the reaction cyclo[C(CO)CHCHCHCH]* → cyclo[CCHCHCHCH]* + CO* on Rh(211) by r2SCAN+rVV10//rev-vdW-DF2 (remark: not checked against measurements; the slab's lower magnetic state isn't used) => energy change of the surface reaction, each species adsorbed on its own -0.81 eV
TiN(111), with a full layer of O in the places of the next N, and H on one O in three, carrying the product of Mo(CO)6 → Mo(CO)5* + CO, reaction Mo(CO)5* + H2 → Mo(CO)4(H2)* + CO, 0.93 nm² supercell by rev-vdW-DF2//r2SCAN+rVV10 (remark: not checked against measurements; the precursor's own reaction is doubtful) => adsorbed-product state energy with respect to the isolated reactants 0.78 eV, reaction energy to the fully separated products, referenced to the separated reactants 1.05 eV, byproduct desorption energy, E_des 0.27 eV
TiO2 with an amorphous structure, reaction Ti-O + H2O → Ti-OH + H-O of one molecule with one Ti-O bond, single 1.88 Å bond picked for low TS energy, attacked Ti 5-fold coordinated by O, leaving O 3-fold coordinated by Ti with its other bonds at 101° and 127° to this one by r2SCAN+rVV10 (remark: this method missed its lab check on reaction energies; a learned potential made the glass; other bonds change too; the search is unsure in glasses with a metal; the attacked bond doesn't fully break) => energy of the product minus that of the free molecule plus the empty glass -0.62 eV
splitting of an adsorbed CCHCHC molecule into 2 CHC adspecies on Ru(10-15) by rev-vdW-DF2 (remark: not checked against measurements) => energy change of the surface reaction, each species adsorbed on its own -0.54 eV
reaction SiCl* → Cl* + Si* on Si-terminated C49-TiSi2(021) (axes a < c < b) by optB88-vdW//rev-vdW-DF2 (remark: not checked against measurements) => energy change of the surface reaction, each species adsorbed on its own -0.23 eV
the reaction OH* → H* + O* on Si-terminated tetragonal MoSi2(112) precovered with 7.3 O per nm², 1.24 nm² cell by RPBE//rev-vdW-DF2 (remark: not checked against measurements; the surface itself rearranges; the layer rearranges into a lower form than its reference; the layer has a lower arrangement that the search missed; may include a further rebuilding of the surface) => energy change of the surface reaction, each species adsorbed on its own -1.10 eV
amorphous HfO2 with 6.7 OH per 100 Å² of surface, reaction O-H* + MoCl5 → O-MoCl4* + HCl at a full inhibitor layer of acetic acid (bound by AcOH + OH* → C2H3O2* + H2O; 6.7 per nm²), less one molecule per cell,, 1.19 nm² supercell by rev-vdW-DF2//r2SCAN+rVV10 (remark: not checked against measurements; a surface atom is drawn up, over an unknown barrier; one patch of a glass that a learned potential made; other bonds change too) => adsorbed-product state energy with respect to the isolated reactants -1.32 eV, reaction energy to the fully separated products, referenced to the separated reactants -0.91 eV
CH2NCH* → CH2NC* + H* on the Mo/N-terminated β-Mo2N(001) surface by rev-vdW-DF2 (remark: not checked against measurements; the program warned about an electronic state) => energy change of the surface reaction, each species adsorbed on its own 0.14 eV
the reaction AlH(N(CH3)2)* → Al(N(CH3)2)* + H* on Al/Sc-terminated Al3Sc(111) by optB88-vdW//rev-vdW-DF2 (remark: this method puts whole depositions too far uphill) => energy change of the surface reaction, each species adsorbed on its own 0.15 eV
CNH2(ads) → CNH(ads) + H(ads) on Si-terminated NbSi2(10-12) by r2SCAN+rVV10//rev-vdW-DF2 (remark: not checked against measurements; the surface itself rearranges) => energy change of the surface reaction, each species adsorbed on its own -0.54 eV
otherwise unpassivated Si(001)-(2×1), reaction SiH3* → SiH2* + H* (decomposition of an adsorbed fragment; the group's H moves to a surface Si atom that is three or more bonds from its site, and its Si atom bonds to a surface Si atom that is two bonds from its site) at the two atoms of one dimer (Si-SiH3 and Si-H), 2.36 nm² surface cell by rev-vdW-DF2//r2SCAN+rVV10 (remark: not checked against measurements; a bare dimer is flat rather than buckled in some state) => reaction energy -0.35 eV, reaction energy for forming the product at the most favourable site found -0.76 eV
reaction AlH2(Me-amd)* → AlH(Me-amd)* + H* on Al/Co-terminated CoAl(110), Me-amd: N,N'-dimethylacetamidinate by rev-vdW-DF2 (remark: this method puts whole depositions too far uphill) => energy change of the surface reaction, each species adsorbed on its own -0.11 eV